monoclinic AgCuFe2Li6 (Cm) was studied in PET-OMat-S (machine-learned potential), where its shear modulus (Hill average) equals 15.36 GPa, its Young's modulus (Hill average) equals 39.95 GPa, its Poisson's ratio (Hill average) equals 0.300, its longitudinal speed of sound in a polycrystal equals 3.821 km/s, its transverse speed of sound in a polycrystal equals 2.042 km/s and its elastic Debye temperature equals 277.6 K.

Within SCAN, tetragonal GeMn2W (P4/mmm) (+2.25% biaxial strain in the (001) plane) is found to have a volume of 12.7 Å³/atom.

monoclinic C6F4I2 (P21/c) (at 1.5 GPa) was studied in rVV10, where its calculated band gap equals 2.61 eV.

PuRu2Si2 (Fmmm) (+3.6% biaxial strain in the (001) plane) was studied in MVS (remark: not the ground state), where its calculated band gap equals 0.00 eV.

hexagonal CoNbRu (P63/mmc) was studied in HSE12, where its calculated band gap equals 0.00 eV.

Within PET-MAD-S 1.6 (machine-learned potential), Na2Al2SeS3 (C2) (remark: without LO-TO splitting) is found to have a highest zone-center phonon of 449 cm-1.

rhombohedral BiGaSe2 (R-3m) was studied in LDA, where its volume equals 25.2 Å³/atom.

orthorhombic CdKS4TlZr (I222) was studied in PET-OMat-S+D3(BJ) (machine-learned potential), where its bulk modulus equals 29 GPa.

orthorhombic ordered Hf3Al0.5Ga0.5N (Amm2) (+1.6% uniaxial strain along [001]) was studied in r²SCAN, where its volume equals 16.5 Å³/atom.

hexagonal La2MgN (P63/mmc) was studied in r²SCAN, where its volume equals 26.5 Å³/atom.

Within r²SCAN, trigonal Be3Hg3SeTe5 (P3m1) (-1% uniaxial strain along [0001]) is found to have an energy relative to the unstrained cell of 0.807 meV/atom and a uniaxial stress, positive in tension of -0.952 GPa.

orthorhombic CV3 (Pmmn) was studied in mBEEF (remark: doubtful: it includes the strain energy of another functional's geometry), where its energy relative to the Cmcm structure equals 47.86 meV/atom.